Q: What does LDA give for a Si2CGe(010) slab (space group Cm) (thickness t = 8.6 Å)?
A: The conduction band minimum below the vacuum level is 4.89 eV.